Computed values

Compound, Space group, Case, Functional, Result
CsRb2InBr3Cl, Pm, (001)-plane biaxial strain: +1.6%, HSE, calculated bandgap 4.09 eV
ordered Mg0.2Hg0.2Zn0.6Se, R3m, constrained to the MgHgZn3S5 lattice, r²SCAN, calculated bandgap 1.22 eV
TiMnRhGe, F-43m, (001)-plane biaxial strain: -0.8%, PBEsol+DMFT, highest long-lived on-site d-electron moment in the paramagnetic (PM) phase 0.084 μB; largest instantaneous d-shell magnetic moment 1.793 μB
Ti3Co2Ir3, P-62m, -, r²SCAN, enthalpy of formation -0.54 eV per atom